DFT results

When Ti(OiPr)4 adsorbed on bare rutile TiO2(110) (coverage 0.65 per nm², intact) is calculated with r²SCAN+rVV10 (remark: not checked against measurements; depends on the slab's thickness; at best metastable, as a reacted form is lower in r2SCAN+rVV10), the adsorption energy E$_{ads}$ (negative = exothermic) is -2.67 eV.
We ran RPBE//rev-vdW-DF2 on Mo(C$_{6}$H$_{6}$)(CO)$_{3}$ adsorbed on the Mo(110) surface precovered with 9.1 × 10^14 NH/cm² (1.75 nm² cell) (remark: the same calculation in rev-vdW-DF2 missed its lab check on clean surfaces; the layer rearranges into a lower form than its reference) and found that its E$_{ads}$ (negative if bound) is -0.62 eV.
We ran r²SCAN+rVV10//rev-vdW-DF2 on SiH$_{3}$CH$_{3}$/NiSi(111) (Ni/Si termination, acac precoverage 1.9 × 10¹⁴ cm⁻²) (1.54 nm² cell, acac: acetylacetonate) (remark: the same calculation in rev-vdW-DF2 missed its lab check on clean surfaces) and found that its E$_{ads}$ (negative if bound) is -0.44 eV.
When EtSH adsorbed on GaAs(100)-(2×2), ending in As-S pairs (coverage 0.78 per nm², intact) is calculated with ωB97M-V//r²SCAN+rVV10 (remark: not checked against measurements), the adsorption energy E$_{ads}$ (negative = exothermic) is -0.58 eV.
When atomic iodine adsorbed on the Ru(0001) surface at a cyclopentadienyl precoverage of 1.9 nm⁻² (1.59 nm² cell) is calculated with r²SCAN+rVV10//rev-vdW-DF2 (remark: the same calculation in rev-vdW-DF2 missed its lab check on clean surfaces), the E$_{ads}$ (negative if bound) is -3.74 eV.
When adsorbed H$_{2}$ on a bare monoclinic HfO$_{2}$ (001) surface (coverage 0.95 per nm², intact) is calculated with rev-vdW-DF2//r²SCAN+rVV10 (remark: the surface is metastable, as it has a lower form), the adsorption energy E$_{ads}$ (negative = exothermic) is -0.17 eV.
When CO$_{2}$ on Al-terminated NiAl(100) is calculated with RPBE//rev-vdW-DF2 (remark: the same calculation in rev-vdW-DF2 missed its lab check), the E$_{ads}$ (negative if bound) is -1.32 eV and the ΔE$_{form}$ with H$_{2}$O, CH$_{4}$ and H$_{2}$ gases as the energy reference is 0.70 eV.
When pyridine adsorbed on β-Si3N4(0001) with 6.0 Si-H and 6.0 NH per nm² (coverage 0.67 per nm², intact) is calculated with r²SCAN+rVV10 (remark: not checked against measurements), the adsorption energy E$_{ads}$ (negative = exothermic) is -0.49 eV.